Calculated properties

Within r²SCAN+rVV10, BaUI6 (space group Cc) is found to have a minimum uranium–iodine bond distance d_min of 2.98 Å and a minimum barium–iodine bond distance d_min of 3.39 Å.
YbAuAl (space group Pnma) was studied in r2SCAN, where its stiffness matrix element C11 equals 132 GPa, its stiffness matrix element C12 equals 50.3 GPa, its stiffness matrix element C13 equals 63.0 GPa, its stiffness matrix element C22 equals 151 GPa, its stiffness matrix element C23 equals 72.9 GPa and its stiffness matrix element C33 equals 122 GPa.
K2UTe3 (space group C2/m) was studied in r²SCAN+rVV10, where its incompressibility equals 26 GPa.
Zr3Sb5 (space group P-4n2) was studied in r2SCAN, where its mean atoms-in-molecules (AIM) charge on Zr equals 1.39 e and its mean atoms-in-molecules (AIM) charge on Sb equals -0.84 e.